First-principles data

crystal; system; functional; remark; shortest In–O separation, defect charge +2 [angstrom]; off-center displacement of In (charge state +2) [angstrom]; shortest In–O separation, defect charge 0 [angstrom]; off-center displacement of In (charge state 0) [angstrom]; shortest In–O separation, defect charge -2 [angstrom]; off-center displacement of In (charge state -2) [angstrom]
rhombohedral perovskite AlLaO3; point defect In_{La}; DD-RSH-CAM; this charge state isn't settled; 2.20; 0.51; 2.25; 0.21; 2.68; 0.01